Within B2GP-PLYP-D3(BJ)//ωB97X-D3(BJ), gaseous La(vinyl)Cl2 (name: dichloro(vinyl)lanthanum) (remark: not checked against measurements) is found to have a vertical ionization energy of 9.48 eV, an adiabatic ionization energy (AIE) including structural rearrangement of the cation of 8.25 eV, a vertical electron affinity (VEA) of 0.93 eV, an EA_adiab of 1.08 eV and a VDE of the anion of 1.22 eV. Within B2GP-PLYP-D3(BJ)//ωB97X-D3(BJ), gaseous OsCp (name: (cyclopentadienyl)osmium) (remark: a structure keeps a stray imaginary mode) is found to have a vertical ionization energy of 6.05 eV.